First-principles data

formula, symmetry, case, method, AMSET input longitudinal modulus [GPa]
CdZnTe2 (cadmium zinc telluride), I-42d, -, strained cells' stresses (r2SCAN+rVV10), 72
ZnBe4S5 (zinc beryllium sulfide), C2, -, strained cells' stresses (r2SCAN), 174
kesterite Cu2S4SiZn, I-4, "temperature: 300, bands: hse06, carriers: holes, doping: 19", strained cells' stresses (r2SCAN), 139
defect chalcopyrite Ga2Te4Zn, -, "temperature: 300, bands: hse06, carriers: holes, doping: 19", strained cells' stresses (r2SCAN), 64
BeGa2Te4 (beryllium gallium telluride), I-4, -, strained cells' stresses (r2SCAN+rVV10), 77
CaAl2Si2-type BaMg2As2, P-3m1, "temperature: 300, bands: hse06, carriers: electrons, doping: 19", strained cells' stresses (r2SCAN), 98
O6Pb2SbSc, R3, "temperature: 300, carriers: holes, doping: 19", DFT-r2SCAN, 207
HI2Y, P63/mmc, -, strained cells' stresses (r2SCAN+D4), 42
Ga2GeI2, I-4m2, "temperature: 300, bands: hse06, carriers: holes, doping: 19", strained cells' stresses (r2SCAN+rVV10), 42
MgIBr, P3m1, "temperature: 300, carriers: holes, doping: 19", strained cells' stresses (r2SCAN+rVV10), 35
H2I2Th, P-3m1, "temperature: 300, carriers: holes, doping: 19", strained cells' stresses (r2SCAN+D4), 60
intermetallic Na2AuBi, Cmcm, "temperature: 600, carriers: electrons, doping: 19", strained cells' stresses (r2SCAN+rVV10), 47
Mg2GeO4, P4122, "temperature: 300, bands: hse06, carriers: electrons, doping: 19", strained cells' stresses (r2SCAN), 282
MgGa2Te4 (magnesium gallium telluride), I-4, "temperature: 300, carriers: electrons, doping: 19", strained cells' stresses (r2SCAN+rVV10), 55
SrCu2O2 (strontium copper oxide), I41/amd, "temperature: 300, bands: hse06, carriers: holes, doping: 19", strained cells' stresses (r2SCAN), 129
LiRhSSe, P3m1, "temperature: 300, bands: hse06, carriers: holes, doping: 19", strained cells' stresses (r2SCAN), 117